With r2SCAN molecular dynamics, we obtain for the recoil ejection of O from the surface of α-cristobalite SiO2(101) with 4.9 Si-CH3 per nm² (kick along the outward normal to the O atom, which has 2 O-Si bonds to the surface and lies 2.45 Å below the highest atom, 1.63 nm² cell at 0 K, one trajectory after a recoil of 11.92 eV) a kinetic energy of the oxygen atom's motion normal to the surface at 78.77 fs into the trajectory of 0.38 eV, a kinetic energy of the oxygen atom's motion normal to the surface at 102.56 fs into the trajectory of 0.36 eV, a kinetic energy of the oxygen atom's motion normal to the surface at 127.67 fs into the trajectory of 0.34 eV and a kinetic energy of the oxygen atom's motion normal to the surface at 151.67 fs into the trajectory of 0.31 eV.

With r2SCAN molecular dynamics, we obtain for the recoil ejection of O from the surface of fluorinated α-Al2O3(0001), with 15.3 bridging F per nm² (kick along the outward normal to the O atom, which has 4 O-Al bonds to the surface and lies 2.07 Å below the highest atom, 1.37 nm² cell at 0 K, one trajectory after a recoil of 23.24 eV) a kinetic energy of the oxygen atom's motion normal to the surface at 58.33 fs into the trajectory of 0.86 eV, a kinetic energy of the oxygen atom's motion normal to the surface at 73.47 fs into the trajectory of 0.82 eV, a kinetic energy of the oxygen atom's motion normal to the surface at 91.91 fs into the trajectory of 0.78 eV and a kinetic energy of the oxygen atom's motion normal to the surface at 106.66 fs into the trajectory of 0.75 eV.